| Compound | Symmetry | Case | Theory | Result |
|---|---|---|---|---|
| RbBeP | P-6m2, hexagonal | same cell size and shape as RbBeAs | PET-OMAD-S (machine-learned potential) | min. optical phonon freq. at Γ (imag. as negative) 104.3 cm-1 |
| LiTlCl2 | Cmcm, orthorhombic | biaxially strained by +1.5% in the (010) plane | DFT (PBEsol) | min. optical phonon freq. at Γ (imag. as negative) -33.09 cm-1; ε∞ (isotropic average) 3.748; polarization-averaged long-wavelength refractive index 1.936 |
| Sr4CdHgAs4 | Cm, monoclinic | biaxially strained by -1% in the (001) plane | PET-OMat-S (machine-learned potential) | min. optical phonon freq. at Γ (imag. as negative) 45.98 cm-1 |
| CuHg2GaTe4 | I-42m, tetragonal | - | DFT (r2SCAN) | min. optical phonon freq. at Γ (imag. as negative) 31.53 cm-1; orientation-averaged phonon thermal conductivity at 300 K 1.643 W/mK; lattice thermal conductivity κ⊥ (normal to c) at 300 K 1.840 W/mK; lattice thermal conductivity κL along c at 300 K 1.249 W/mK; directionally averaged lattice thermal conductivity at 300 K without isotope scattering 1.653 W/mK |
| AlSiTe3 | C2/m, monoclinic | +1.5% biaxial strain parallel to (001), zero out-of-plane strain | r2SCAN+rVV10 | min. optical phonon freq. at Γ (imag. as negative) 65.75 cm-1 |
| InAlPAs | Pmm2, orthorhombic | - | PET-OMAD-S (machine-learned potential) | min. optical phonon freq. at Γ (imag. as negative) 45.36 cm-1 |
| Hf2N2Se | P63/mmc, hexagonal | - | DFT (PBEsol) | min. optical phonon freq. at Γ (imag. as negative) 53.19 cm-1; ε∞ (isotropic average) 9.780; polarization-averaged long-wavelength refractive index 3.127 |
| Pt7Sb | Fm-3m, cubic | - | hybrid DFT (HSE06) | min. optical phonon freq. at Γ (imag. as negative) 22.57 cm-1 |